The (112) surface plane of barium telluride (BaTe2) (space group I4/mcm, no. 140) was studied in DFT-r2SCAN, where its ionization potential equals 4.01 eV.
a Cd2TeSe(112) slab (space group P-4m2, no. 115) was studied in r²SCAN+rVV10, where its ionization potential equals 5.70 eV.
Within DFT-r2SCAN, a LaSiAs3(110) slab (space group Pna21, no. 33) is found to have an ionization potential of 4.43 eV.
Within DFT-r2SCAN, the (001) surface of Na3PdIn3O8 (space group C2/m) is found to have an ionization potential of 2.60 eV.
Within DFT-r2SCAN, the (100) surface of NaAsF6 (space group Fm-3m) is found to have an ionization potential of 10.16 eV.
a Hg2ZnTeSe2(100) slab (space group Cmc21, no. 36) was studied in r²SCAN+rVV10, where its ionization potential equals 5.50 eV.
Within DFT-r2SCAN, the (001) surface plane of cesium silver selenide (CsAg3Se2) (space group C2/m, no. 12) is found to have an ionization potential of 2.42 eV.
Within r²SCAN+rVV10, the (011) surface plane of pyrazine (C4H4N2) is found to have an ionization potential of 5.64 eV.
The (0001) surface plane of sodium strontium bromide (NaSrBr3) (space group R-3, no. 148) was studied in r²SCAN+rVV10, where its ionization potential equals 8.07 eV.
Within DFT-r2SCAN, the (1-10) surface plane of sodium manganese oxide (Na2Mn3O7) (space group P-1, no. 2) is found to have an ionization potential of 3.07 eV.
Within r²SCAN+rVV10, a Pb2SiSe4(10-2) slab (space group P21/c, no. 14) is found to have an ionization potential of 5.44 eV.
Within DFT-r2SCAN, a Co2Sc2O3Se2(013) slab (space group Immm, no. 71) is found to have an ionization potential of 4.71 eV.
a Ca(N3)2(011) slab (space group Fddd, no. 70) was studied in DFT-r2SCAN, where its ionization potential equals 6.62 eV.
The (100) surface of Sr2NiMoO6 (space group I4/m) was studied in r²SCAN+U, where its ionization potential equals 5.86 eV.
The (21-31) surface plane of scandium aluminum oxide (Sc3AlO6) (space group R-3, no. 148) was studied in DFT-r2SCAN, where its ionization potential equals 6.06 eV.
a Rb2Sb4S7(10-1) slab (space group P-1, no. 2) was studied in r²SCAN+rVV10, where its ionization potential equals 4.60 eV.
The (110) surface of chalcopyrite CuInS2 (space group I-42d) was studied in r²SCAN+rVV10, where its ionization potential equals 5.22 eV. In experiments on CuInS2 (I-42d), the ionisation energy is 5.05 eV.
Within DFT-r2SCAN, the (1-10) surface of Na2HfSi2O7 (space group P-1) is found to have an ionization potential of 5.80 eV.
The (20-1) surface of V3Se4 (space group C2/m) was studied in DFT-r2SCAN, where its ionization potential equals 5.05 eV.
Within DFT-r2SCAN, a Ruddlesden-Popper Ba2SnO4(001) slab is found to have an ionization potential of 3.84 eV.
Within DFT-r2SCAN, an Ag3AsSe4(010) slab (space group Pmn21, no. 31) is found to have an ionization potential of 5.34 eV.
The (310) surface plane of Sm3Au3Bi4 intermetallic (space group I-43d, no. 220) was studied in DFT-r2SCAN (remark: 4f levels left out), where its ionization potential equals 3.87 eV.
The (1-10) surface plane of gadolinium copper oxide (Gd3CuO6) (space group P-1, no. 2) was studied in DFT-r2SCAN, where its ionization potential equals 5.89 eV.
Within DFT-r2SCAN, the (110) surface of Li6O(AsO4)Br (space group F-43m) is found to have an ionization potential of 6.27 eV.
a layered LiRhO2(0001) slab (space group R-3m, no. 166) was studied in DFT-r2SCAN, where its ionization potential equals 2.75 eV.
Within DFT-r2SCAN, a Mg2SeS(112) slab (space group P-4m2, no. 115) is found to have an ionization potential of 6.45 eV.
The (100) surface plane of strontium zinc molybdenum oxide (Sr2ZnMoO6) (space group I4/m, no. 87) was studied in DFT-r2SCAN, where its ionization potential equals 5.90 eV.
The (110) surface plane of potassium gallium telluride (KGaTe2) (space group I-42d, no. 122) was studied in r²SCAN+rVV10, where its ionization potential equals 4.93 eV.
Within r²SCAN+rVV10, a rock salt PbTe(100) slab (space group Fm-3m, no. 225) is found to have an ionization potential of 4.74 eV. Experiment gives PbTe (Fm-3m) an ionisation energy of 5 eV (sum of gap and electron affinity).
a zinc blende GaAs(110) slab was studied in r²SCAN+rVV10, where its ionization potential equals 5.16 eV. In the lab, it shows an ionisation energy of 5.48 eV (single crystal, (110) face, 1x1 surface).
Within r²SCAN+rVV10, a half-Heusler ZrCoBi(110) slab (NM calculation) is found to have an ionization potential of 4.13 eV.
a CaFe2O4-type BaLa2O4(001) slab was studied in DFT-r2SCAN, where its ionization potential equals 4.54 eV.